Calculated properties

r²SCAN run on InGaSc4N6 (space group #8) (remark: doubtful) finished: conduction-band effective mass = 0.35 m_e